First-principles data

(101)-oriented α-cristobalite SiO<sub>2</sub> with a single-silanol surface concentration of 4.9 × 10¹⁴ cm⁻², O atom (in C2H6GaO3; bonded to H and O; accepting 2 H bonds from O, donating an H bond to O) of the adsorbed product of the step O-GaMe2* + O3 → O-GaMe(CH2-OOOH)* (earlier: GaMe3 binds at O-H and loses Me as CH4), adsorbed at a surface density of 0.61 × 10¹⁴ per cm²; PBEsol ΔSCF on r²SCAN+rVV10 geometries (remark: its lab check passed, but had no case like this; the product may have lower forms); E<sub>B</sub>(O 1s) (adsorbate-free surface E<sub>vac</sub> = 0, calibrated to one experimental line) 538.69 eV; O 1s chemical shift referenced to the substrate's own O 1s line 0.75 eV